Computed values

DFT (PBEsol) gives Ru replacing Cu at the (101)[010] STGB in θ-CuAl2 (0.92 nm² per solute atom) (remark: not checked against measurements; a lower structure of the clean boundary exists) a segregation energy from a substitutional site in bulk CuAl2 (negative if bound) (most stable site) of -0.25 eV.

r2SCAN meta-GGA predicts that Al substituting for Cu at the coincidence interface of Al-terminated θ-CuAl2(001) with O-terminated α-quartz SiO2(0001) (interface supercell with 3:5 surface cells, twist 15°, SiO2 strain components 3.5% and -0.4%, 1 antisite atom per 1.08 nm²) (remark: not checked against measurements; an idealized interface, with no sites tried inside the SiO2; the partner has distorted) has a segregation energy from a substitutional site in bulk CuAl2 (negative if bound) (most stable site) of -0.23 eV.